Computed values

* KNaBi<sub>2</sub> (P2<sub>1</sub>/c, no. 14): r2SCAN+rVV10 plasmonic quality −ε1/ε2 at 555 nm 0.00, reflectance at 555 nm 42 %, transmittance of daylight through a film 10 nm thick 33 %, contrast of the reflectance between polarisations at 555 nm 9 points
* CaCdSn (P-62m, no. 189): r²SCAN plasmonic quality −ε1/ε2 at 555 nm 0.14, reflectance at 555 nm 61 %, transmittance of daylight through a film 10 nm thick 15 %, contrast of the reflectance between polarisations at 555 nm 7 points